Within r2SCAN+D3(BJ), fluorotribromomethane (CBr₃F) (space group Pnma, #62) (at p = 6 GPa) (remark: without LO-TO splitting) is found to have a highest zone-center phonon of 1059 cm-1.
ordered SnAs₀.₇₅P₀.₂₅ (space group Pm3̄m, #221) was studied in PET-OMat-S (machine-learned potential) (remark: without LO-TO splitting), where its highest zone-center phonon equals 156 cm-1.
La₂ScTe (space group R3̄m, #166) was studied in SevenNet-l3i5 (machine-learned potential) (remark: without LO-TO splitting), where its highest zone-center phonon equals 141 cm-1.
Within DFT (r2SCAN), ZrMnPd6 (space group P4/mmm) (remark: without LO-TO splitting) is found to have a highest zone-center phonon of 201 cm-1.